Computed values

Task: estimate the r²SCAN+rVV10 with HSE06 band edges result for silver aluminate (11-20) on SrCaSi(101).
Answer: VBM of AgAlO2 relative to SrCaSi -2.17 eV and CBM of AgAlO2 relative to SrCaSi -0.13 eV